{"formula": "Mg₂CdZnS₄", "sg": "I-42m, No. 121", "xc": "r2SCAN", "volume per atom [Å^3/atom]": 22}
{"formula": "FeCrGeSe₄", "sg": "P4₁22, No. 91", "xc": "r2SCAN", "volume per atom [Å^3/atom]": 22}
{"formula": "Y3MnCo8", "sg": "R3m", "xc": "r2SCAN", "volume per atom [Å^3/atom]": 15}
{"formula": "NaBa₂ReN₄", "sg": "P2₁/m, No. 11", "xc": "r2SCAN", "volume per atom [Å^3/atom]": 18}
{"formula": "thallium tin trichloride", "sg": "Cmcm, No. 63", "xc": "r2SCAN+rVV10", "volume per atom [Å^3/atom]": 29}
{"formula": "YZr", "sg": "Pmmn, No. 59", "xc": "r2SCAN", "volume per atom [Å^3/atom]": 28}
{"formula": "Ag₃Br₄", "sg": "I4₁/amd, No. 141", "xc": "r2SCAN+rVV10", "volume per atom [Å^3/atom]": 27}
{"formula": "Ni₂CuZn₄", "sg": "I4/mmm, No. 139", "xc": "r2SCAN", "volume per atom [Å^3/atom]": 13}